PBEsol on rescaled r²SCAN geometries run on Ir (Fm-3m), free-standing 0.96 nm thick (100) film, 5 atomic layers (remark: not checked against measurements) finished: excess energy with respect to bulk at 0 K = 0.604 eV/atom, excess energy per unit nominal surface area at 0 K = 3.29 J m-2
r²SCAN run on Ru (P63/mmc), free-standing 2.35 nm thick (0001) film, 11 atomic layers (remark: not checked against measurements) finished: excess energy with respect to bulk at 0 K = 0.204 eV/atom, excess energy per unit nominal surface area at 0 K = 2.83 J m-2
r²SCAN run on Cu (Fm-3m), free-standing 3.93 nm thick (100) film, 22 atomic layers (remark: not checked against measurements) finished: excess energy with respect to bulk at 0 K = 0.062 eV/atom, excess energy per unit nominal surface area at 0 K = 1.70 J m-2
RPBE on rescaled r²SCAN geometries run on aluminum (Al) (Fm-3m), self-supporting film (orientation (100), thickness 1.2 nm), 6-atomic-layer-thick film (remark: not checked against measurements) finished: excess energy with respect to bulk at 0 K = 0.146 eV/atom, excess energy per unit nominal surface area at 0 K = 0.85 J m-2